First-principles data

Crystal  Space group  Case  Functional  Mean distance to the nearest neighbour [Å]  Height between the outermost atoms [Å]  Mean spacing of the layers [Å]
GeBiSbTe4  R3m  sheet, 2 layers  r2SCAN+rVV10  2.983  25.34  14.20